## CuAuO₄Br₂, 2D sheet
DFT-PBEsol results
remark: doubtful
directionally averaged hole effective mass (harmonic mean): 0.988 m_0

## TiZrHf₂Se₈ (space group P-42m)
DFT-PBEsol results
remark: doubtful: the gap is so narrow that the bands may be inverted
directionally averaged hole effective mass (harmonic mean): 0.145 m_0

## ordered Sn₀.₅Si₀.₅O₂ (space group I4₁md), -2.4% biaxial strain in the (001) plane
HSE06@PBE results
calculated smallest direct gap: 4.616 eV

## Mg2AsBr (space group R-3m), +0.5% biaxial strain in the (10-10) plane
DFT-PBE results
average volume per atom: 23 Å3/atom

## Ni2Ga6B4O17 (space group Cm)
DFT-r2SCAN results
highest spin magnetic moment among all atomic sites: 1.700 Bohr magnetons

## ordered AlAs₀.₇₅Sb₀.₂₅ (space group R3m), -2% biaxial strain in the (0001) plane
PET-OMAD-S (machine-learned potential) results
frequency of the lowest Γ-point optical mode (negative values denote imaginary frequencies): 46.18 cm-1

## GaInPSb (space group R3m)
DFT-PBEsol results
remark: without LO-TO splitting
highest phonon wavenumber at q = 0 (without LO–TO splitting): 331 cm-1

## Al₂O₃ (space group R3m), +0.75% biaxial strain in the (0001) plane
GW (G0W0@PBE) results
calculated smallest direct gap: 6.521 eV
experiment: unstrained Al2O3 (α, R-3c): band gap = 8.8 eV (300 K)

## AgO (space group P4₂/mmc), +1.5% biaxial strain in the (001) plane, other dimensions held
DFT (LDA) results
calculated Eg: 0.0 eV
experiment: unstrained AgO (monoclinic, P21/c): band gap = 0.7 eV

## ordered Ge₀.₅Si₀.₅O₂ (space group P-3m1)
PBE0@PBE results
calculated Eg: 6.4 eV

## PbB₂SnO₆ (space group R-3)
HSE06@PBE results
calculated Eg: 4.9 eV

## AuAg₃I₄ (space group P3m1), -1.5% biaxial strain in the (0001) plane
PBE+D3(BJ) results
average volume per atom: 30 Å3/atom

## ordered CoGe₀.₂₅Si₀.₇₅ (space group R3), -3% biaxial strain in the (10-10) plane
DFT-PBEsol results
lattice parameter c: 7.481 angstrom
theoretical density: 7.750 g/cm3
nearest-neighbor distance averaged over all atoms: 2.275 angstrom
shortest center-to-vertex distance in the Ge coordination polyhedron: 2.293 angstrom
maximum distance from Ge to its first-shell neighbors: 2.788 angstrom
lattice strain Δd/d0 of the (10-10) planes: 2.626 %

## PdWGe (space group P4/nmm)
rev-vdW-DF2 results
average volume per atom: 16 Å3/atom

## LaIr3Ge2 (space group P6/mmm), -1.5% uniaxial strain along [1-100]
MACE-MPA-0 (machine-learned potential) results
strain energy per atom: 3.159 meV/atom
applied uniaxial stress (σ > 0 for tension): -3.768 GPa

## BaSrMn2O6 (space group P-6m2), spins ferromagnetic
DFT-PBEsol results
E_form: -2.3 eV per atom